Relaxed structures from a DFT study of the In vacancy at the In core of the 30° Shockley partial in InP (F-43m)

They can include metastable forms and reference structures, such as a clean host or a free molecule. Learned potentials proposed many of the starting structures, and made any amorphous part.

The defect in the dipole's cell (In287P288, charge -2, net moment 1 μB), relaxed in r2SCAN:
575
Lattice="22.3452 -20.4671 0.9988 21.172 20.4671 -0.9253 0 0 16.707" pbc="T T T"
P 13.005 9.792 -0.402
In 29.918 10.641 -0.336
In 15.427 10.654 -0.283
P 15.451 13.218 -0.275
P 17.897 6.388 -0.223
P 25.151 6.37 -0.179
In 20.317 7.228 -0.182
In 27.561 7.218 -0.237
P 20.287 9.785 -0.204
P 27.518 9.776 -0.245
In 22.703 10.632 -0.195
P 22.705 13.19 -0.163
In 25.114 14.046 -0.192
In 17.877 14.062 -0.187
P 22.818 2.967 -0.091
In 17.965 3.832 -0.148
In 25.229 3.811 -0.11
P 17.945 16.62 -0.111
P 25.149 16.601 -0.112
In 20.37 17.479 -0.071
In 15.809 0.425 0.028
In 22.96 0.412 0.039
P 13.459 -0.453 0.075
In 27.994 -2.984 0.244
In 13.508 -3.001 0.281
P 30.526 -7.231 0.399
P 32.955 -3.737 0.372
In 11.175 -6.524 0.487
In 32.941 -6.304 0.49
P 11.187 -4.015 0.501
P 8.743 -7.284 0.628
In 6.372 -2.974 0.754
In 35.386 -2.909 0.819
P 6.453 -0.419 0.932
In 4.104 0.449 0.997
P 42.884 -0.425 1.066
In 40.463 0.426 1.08
P 35.575 -0.371 1.188
P 4.409 2.996 1.246
In 6.865 3.813 1.317
P 6.923 6.378 1.425
In 35.9 3.858 1.478
P 35.96 6.42 1.545
In 9.361 7.2 1.613
P 11.882 2.912 1.718
P 33.488 3.129 1.671
In 31.156 7.266 1.699
P 31.133 9.818 1.736
In 11.792 10.677 1.667
P 9.902 -0.628 1.782
In 14.288 3.816 1.842
P 14.243 6.379 1.765
P 28.767 6.377 1.847
P 16.649 9.793 1.815
In 26.316 10.624 1.85
In 28.852 3.81 1.896
P 21.529 6.375 1.915
In 16.665 7.232 1.85
In 23.944 7.218 1.908
P 23.906 9.776 1.891
In 19.07 10.641 1.878
P 19.085 13.2 1.904
P 26.305 13.179 1.884
In 21.502 14.052 1.929
P 31.219 -0.459 2.034
P 19.188 2.976 1.962
P 26.44 2.969 1.986
In 21.603 3.818 1.987
P 21.559 16.61 2.012
In 23.975 17.475 1.994
P 24.18 -0.442 2.137
In 12.183 0.378 2.123
In 19.348 0.424 2.136
In 26.582 0.415 2.117
In 21.911 -16.628 2.233
P 16.945 -0.425 2.171
P 19.501 -17.486 2.264
P 21.997 -14.067 2.327
In 24.414 -13.217 2.338
In 21.992 -6.393 2.34
P 21.928 -3.838 2.266
In 17.089 -2.978 2.293
In 24.343 -2.994 2.28
In 33.475 0.655 2.283
In 17.184 -13.202 2.384
P 24.441 -10.656 2.371
P 17.197 -10.644 2.419
In 19.603 -9.797 2.371
In 26.863 -9.812 2.419
P 26.853 -7.254 2.39
P 19.581 -7.24 2.354
In 14.745 -6.394 2.44
P 14.694 -3.838 2.388
P 29.231 -3.843 2.369
In 31.654 -2.945 2.405
In 29.276 -6.396 2.465
In 9.948 -3.055 2.528
P 31.726 -10.689 2.563
In 12.372 -9.817 2.562
P 12.354 -7.268 2.604
P 34.157 -7.217 2.604
In 7.536 -6.436 2.726
In 36.589 -6.387 2.812
P 7.553 -3.892 2.799
P 36.646 -3.83 2.887
In 39.091 -3.003 2.992
In 7.876 0.395 2.963
P 2.946 -0.431 3.087
In 0.551 0.434 3.12
P 39.346 -0.454 3.196
In 36.953 0.382 3.252
P 8.114 2.938 3.41
P 37.085 2.96 3.542
In 34.775 7.261 3.65
In 10.573 3.719 3.738
P 10.582 6.309 3.728
In 32.386 3.975 3.806
P 32.347 6.507 3.804
In 12.997 7.212 3.834
P 13.003 9.786 3.775
In 29.932 10.644 3.839
In 27.568 7.226 3.935
P 27.527 9.784 3.931
In 15.428 10.639 3.897
P 15.452 13.201 3.912
P 15.527 2.968 3.968
P 30.041 2.964 3.997
In 17.951 3.817 4.032
P 17.887 6.377 3.953
P 25.159 6.375 3.998
In 20.308 7.224 3.994
P 20.283 9.784 3.97
In 22.699 10.634 3.979
P 22.707 13.194 4.011
In 17.877 14.045 3.999
In 25.119 14.051 3.982
P 22.828 2.97 4.085
In 25.236 3.817 4.066
P 17.939 16.603 4.087
P 25.173 16.612 4.064
In 20.36 17.467 4.113
P 27.746 -0.453 4.246
P 20.592 -0.434 4.216
In 15.667 0.418 4.231
In 22.991 0.417 4.219
In 30.14 0.387 4.179
P 23.117 -17.475 4.318
In 25.542 -16.618 4.332
In 20.72 -2.987 4.349
P 13.236 -0.436 4.343
In 18.302 -16.632 4.367
P 25.624 -14.058 4.431
In 20.79 -13.212 4.421
P 23.208 -7.244 4.436
In 18.376 -6.393 4.445
P 18.318 -3.839 4.373
P 25.567 -3.848 4.388
In 27.989 -2.997 4.431
P 18.384 -14.067 4.459
In 28.053 -13.215 4.501
P 20.811 -10.651 4.457
P 28.089 -10.651 4.52
In 15.998 -9.8 4.518
In 23.225 -9.802 4.456
P 15.974 -7.247 4.508
In 25.628 -6.403 4.466
In 13.473 -2.986 4.468
P 13.601 -10.661 4.616
In 30.518 -9.799 4.631
P 30.532 -7.226 4.573
P 32.985 -3.73 4.559
In 11.122 -6.374 4.678
In 32.952 -6.312 4.666
P 11.067 -3.797 4.704
P 8.736 -7.27 4.804
In 6.419 -3.004 4.921
In 35.455 -2.97 4.993
P 6.645 -0.442 5.069
In 33.595 0.651 5.096
In 4.228 0.43 5.155
P 42.877 -0.44 5.271
In 40.49 0.431 5.322
P 35.851 -0.468 5.413
P 4.425 2.987 5.414
In 6.869 3.822 5.478
P 6.924 6.385 5.595
In 35.954 3.894 5.654
P 35.98 6.442 5.73
In 9.36 7.204 5.785
In 11.792 10.674 5.843
P 11.834 2.884 5.916
P 33.572 3.095 5.875
P 14.227 6.356 5.946
In 31.152 7.28 5.917
P 31.134 9.825 5.924
In 14.267 3.788 6.029
P 28.766 6.382 6.025
In 16.654 7.216 6.029
P 16.644 9.779 5.996
In 26.314 10.619 6.025
P 19.197 2.978 6.134
In 28.84 3.821 6.069
P 21.53 6.378 6.088
In 23.944 7.22 6.082
P 23.903 9.777 6.066
In 19.067 10.628 6.056
P 19.086 13.188 6.086
P 26.297 13.174 6.062
In 21.502 14.046 6.106
P 26.439 2.967 6.167
In 21.61 3.821 6.16
P 21.559 16.604 6.189
In 23.97 17.476 6.162
P 16.986 -0.436 6.277
P 24.186 -0.44 6.334
P 31.505 -0.369 6.268
In 19.379 0.426 6.28
In 26.586 0.414 6.333
P 19.506 -17.478 6.448
In 21.916 -16.617 6.414
P 21.997 -14.057 6.506
In 24.413 -13.201 6.517
P 24.445 -10.641 6.548
P 19.586 -7.235 6.537
In 21.997 -6.391 6.521
P 14.717 -3.862 6.524
P 21.935 -3.835 6.451
P 29.265 -3.815 6.544
In 17.106 -2.989 6.452
In 24.35 -2.993 6.464
In 12.091 0.39 6.523
In 17.209 -13.191 6.563
P 17.205 -10.636 6.603
In 19.612 -9.792 6.552
In 26.869 -9.797 6.599
P 26.868 -7.235 6.567
In 14.761 -6.415 6.599
In 29.294 -6.377 6.642
In 31.688 -2.903 6.588
P 31.725 -10.686 6.74
In 12.381 -9.839 6.704
P 12.368 -7.293 6.703
P 34.158 -7.219 6.784
In 7.531 -6.458 6.912
In 9.927 -3.107 6.913
In 36.596 -6.41 7.005
P 7.525 -3.911 7.008
P 36.653 -3.854 7.092
In 39.09 -2.998 7.188
P 2.966 -0.428 7.214
In 0.577 0.438 7.279
In 7.654 0.437 7.262
P 39.34 -0.446 7.425
In 36.965 0.462 7.506
P 8.081 2.96 7.591
P 9.921 -0.631 7.735
P 37.11 3.01 7.735
In 34.776 7.27 7.839
In 10.557 3.736 7.938
P 10.571 6.319 7.906
In 32.394 3.892 7.983
P 32.368 6.444 7.984
In 12.992 7.214 8.012
P 13.001 9.789 7.953
In 29.917 10.63 8.026
P 15.557 2.974 8.14
P 17.895 6.39 8.13
In 27.558 7.216 8.119
P 20.282 9.785 8.15
P 27.516 9.773 8.107
In 15.43 10.634 8.079
P 15.457 13.195 8.104
P 30.027 2.995 8.182
In 17.97 3.836 8.203
In 25.234 3.815 8.249
P 25.149 6.372 8.175
In 20.314 7.229 8.17
In 22.698 10.631 8.157
P 22.696 13.187 8.191
In 17.881 14.044 8.178
In 25.106 14.037 8.161
P 25.126 16.592 8.243
In 30.245 0.451 8.34
P 22.825 2.969 8.262
P 17.952 16.601 8.268
In 20.374 17.471 8.295
P 20.572 -0.428 8.4
P 27.847 -0.434 8.418
In 15.859 0.438 8.375
In 22.98 0.416 8.41
P 23.124 -17.471 8.495
In 25.548 -16.613 8.501
In 20.714 -2.981 8.527
P 13.521 -0.486 8.452
In 18.339 -16.616 8.564
P 18.395 -14.054 8.645
P 25.626 -14.054 8.603
In 20.801 -13.203 8.605
P 20.821 -10.642 8.637
In 23.234 -9.793 8.637
P 23.221 -7.234 8.614
In 18.37 -6.389 8.624
In 25.641 -6.388 8.645
P 18.309 -3.833 8.553
P 25.591 -3.831 8.566
In 13.55 -3.041 8.634
In 28.02 -2.986 8.615
In 28.055 -13.217 8.677
P 28.089 -10.651 8.698
In 15.99 -9.799 8.699
P 15.964 -7.243 8.692
P 32.967 -3.742 8.744
P 13.583 -10.642 8.799
In 30.516 -9.798 8.81
P 30.527 -7.225 8.754
In 11.18 -6.572 8.836
P 11.227 -4.056 8.844
In 32.949 -6.324 8.85
P 8.741 -7.294 8.982
In 6.348 -3.01 9.104
In 35.423 -2.989 9.175
P 6.384 -0.447 9.267
In 4.049 0.466 9.361
P 42.934 -0.438 9.454
In 40.544 0.435 9.513
P 35.757 -0.453 9.567
P 4.401 3.004 9.6
In 6.858 3.827 9.672
P 6.918 6.387 9.781
In 35.991 3.885 9.877
P 35.977 6.437 9.914
P 9.976 -0.64 9.984
In 9.357 7.208 9.969
In 11.791 10.679 10.024
P 11.893 2.921 10.064
P 33.567 3.154 10.117
P 14.244 6.383 10.119
In 31.161 7.257 10.091
P 31.137 9.81 10.098
In 33.612 0.659 10.166
In 14.305 3.823 10.198
P 28.767 6.383 10.203
In 16.668 7.232 10.21
P 16.651 9.791 10.18
P 23.906 9.782 10.243
In 19.072 10.637 10.238
In 26.317 10.628 10.203
P 26.308 13.184 10.234
P 19.193 2.979 10.312
P 26.444 2.967 10.341
In 21.606 3.825 10.337
In 28.844 3.824 10.291
P 21.529 6.381 10.266
In 23.943 7.225 10.262
P 19.087 13.195 10.271
In 21.503 14.047 10.29
P 21.558 16.604 10.379
In 23.97 17.47 10.358
P 16.975 -0.429 10.514
P 24.229 -0.43 10.498
P 31.398 -0.417 10.525
In 12.256 0.403 10.458
In 19.369 0.428 10.484
In 26.65 0.416 10.513
P 19.521 -17.474 10.645
In 21.928 -16.616 10.6
P 21.942 -3.829 10.622
In 17.11 -2.983 10.644
In 24.358 -2.984 10.64
P 22.004 -14.056 10.688
In 17.206 -13.191 10.749
In 24.419 -13.204 10.698
P 24.448 -10.643 10.728
In 19.612 -9.789 10.729
P 19.59 -7.232 10.711
P 26.866 -7.234 10.747
In 22.002 -6.385 10.696
P 14.72 -3.857 10.743
P 29.263 -3.814 10.735
P 17.205 -10.635 10.778
In 26.869 -9.795 10.778
In 14.758 -6.412 10.792
In 29.291 -6.375 10.828
In 9.971 -3.106 10.831
In 31.708 -2.965 10.822
P 31.724 -10.684 10.918
In 12.378 -9.832 10.917
P 12.366 -7.285 10.953
P 34.153 -7.215 10.971
In 7.541 -6.435 11.08
P 7.563 -3.885 11.142
In 36.586 -6.387 11.182
In 7.828 0.42 11.193
P 36.633 -3.835 11.278
In 39.076 -3.004 11.357
P 2.948 -0.437 11.462
In 0.56 0.436 11.514
P 39.331 -0.453 11.567
P 8.141 2.929 11.741
In 36.947 0.398 11.78
P 37.105 2.985 11.954
In 34.769 7.261 12.027
In 10.604 3.731 12.101
P 10.584 6.316 12.076
P 13.004 9.792 12.13
P 32.362 6.447 12.164
In 13.001 7.218 12.19
In 29.931 10.654 12.194
P 15.54 2.975 12.321
In 32.417 3.898 12.34
P 17.893 6.382 12.31
P 25.156 6.379 12.348
In 20.313 7.227 12.35
In 27.564 7.234 12.295
P 20.289 9.786 12.327
P 27.527 9.791 12.282
In 15.427 10.649 12.258
In 22.704 10.636 12.336
P 15.448 13.211 12.28
In 25.128 14.054 12.338
P 22.824 2.972 12.433
P 30.035 2.976 12.368
In 17.962 3.823 12.385
In 25.231 3.821 12.419
P 22.715 13.196 12.367
In 17.872 14.056 12.359
P 25.189 16.614 12.415
P 17.928 16.612 12.454
In 20.351 17.467 12.475
P 13.288 -0.442 12.644
P 20.593 -0.432 12.568
P 27.879 -0.418 12.612
In 15.701 0.427 12.565
In 22.991 0.419 12.561
P 23.123 -17.473 12.685
In 25.546 -16.615 12.698
P 18.32 -3.837 12.733
P 25.587 -3.829 12.743
In 20.723 -2.985 12.703
In 30.325 0.435 12.743
In 18.313 -16.619 12.751
P 18.393 -14.055 12.826
P 25.625 -14.055 12.789
In 20.796 -13.202 12.783
P 20.817 -10.641 12.816
In 23.23 -9.792 12.814
P 23.217 -7.233 12.792
In 18.376 -6.392 12.801
In 25.638 -6.386 12.825
In 13.485 -2.993 12.808
In 28.012 -2.969 12.807
In 28.052 -13.213 12.862
P 28.089 -10.649 12.876
In 15.997 -9.8 12.879
P 15.975 -7.247 12.87
P 30.529 -7.225 12.932
P 13.599 -10.659 12.976
In 30.516 -9.794 12.989
In 11.127 -6.374 13.016
In 32.942 -6.293 13.034
P 11.077 -3.797 13.02
P 32.983 -3.73 12.957
P 8.739 -7.261 13.158
In 6.436 -2.994 13.276
In 35.43 -2.789 13.331
P 6.709 -0.435 13.371
In 4.276 0.425 13.495
P 42.853 -0.44 13.644
P 35.319 -0.262 13.57
In 40.451 0.418 13.712
P 4.442 2.982 13.766
In 6.89 3.804 13.833
P 6.934 6.373 13.942
In 35.795 3.875 14.032
P 35.964 6.433 14.094
In 9.366 7.203 14.142
P 33.564 2.746 14.224
In 11.793 10.682 14.199
P 11.861 2.902 14.255
P 14.238 6.368 14.299
In 31.161 7.278 14.263
P 31.133 9.827 14.27
In 14.28 3.8 14.384
In 28.826 3.828 14.445
P 21.532 6.377 14.443
P 28.765 6.391 14.374
In 16.661 7.226 14.384
In 23.946 7.22 14.437
P 16.651 9.788 14.351
P 23.907 9.778 14.421
In 19.072 10.636 14.411
In 26.317 10.625 14.381
P 19.092 13.194 14.439
P 26.306 13.179 14.417
P 19.196 2.978 14.489
P 26.424 2.965 14.511
In 21.609 3.821 14.513
In 21.509 14.05 14.461
P 21.572 16.608 14.541
In 23.987 17.478 14.516
P 16.972 -0.43 14.637
In 19.367 0.426 14.632
In 26.576 0.406 14.645
P 24.172 -0.442 14.668
P 31.76 -0.25 14.722
P 19.509 -17.488 14.821
In 21.912 -16.62 14.781
P 21.93 -3.836 14.805
In 17.093 -2.983 14.805
In 24.345 -2.993 14.815
In 12.041 0.37 14.754
P 21.997 -14.06 14.865
In 17.187 -13.199 14.925
In 24.411 -13.203 14.876
P 24.444 -10.644 14.903
In 19.604 -9.792 14.909
P 19.581 -7.235 14.894
P 26.867 -7.237 14.923
In 21.993 -6.391 14.876
P 14.701 -3.848 14.887
P 29.271 -3.812 14.905
In 31.662 -2.769 14.946
P 17.199 -10.639 14.962
In 26.867 -9.797 14.956
In 14.752 -6.401 14.955
In 29.292 -6.366 14.999
P 31.728 -10.687 15.092
In 12.375 -9.821 15.06
P 12.358 -7.273 15.059
P 34.153 -7.215 15.14
In 9.94 -3.052 15.222
In 7.536 -6.436 15.269
In 36.572 -6.345 15.345
P 7.544 -3.894 15.36
P 36.607 -3.785 15.424
In 39.045 -2.958 15.534
P 2.997 -0.426 15.556
In 0.597 0.431 15.628
In 7.736 0.414 15.594
P 39.128 -0.399 15.737
In 36.638 0.45 15.675
P 10 -0.614 15.944
P 8.096 2.953 15.943
P 37.05 2.985 16.068
In 32.416 3.838 16.184
In 34.745 7.274 16.186
In 10.569 3.724 16.284
P 10.579 6.314 16.258
P 32.353 6.417 16.32
In 12.996 7.218 16.364
In 30.171 0.391 16.548
P 15.554 2.973 16.497
P 30.021 2.972 16.514
P 27.762 -0.443 16.746
P 23.135 -17.478 16.848
P 20.551 -0.43 16.753
In 18.272 -16.637 16.905
In 25.56 -16.622 16.856
P 18.293 -3.829 16.909
P 25.572 -3.846 16.918
In 20.701 -2.984 16.879
P 18.379 -14.071 16.997
P 25.631 -14.062 16.954
In 20.783 -13.215 16.958
In 28.062 -13.229 17.027
P 20.812 -10.653 16.99
P 28.091 -10.662 17.048
In 23.224 -9.803 16.99
P 15.952 -7.235 17.048
P 23.211 -7.246 16.967
In 18.359 -6.386 16.978
In 25.629 -6.399 16.996
In 15.979 -9.793 17.053
P 13.573 -10.632 17.154
In 30.516 -9.801 17.161
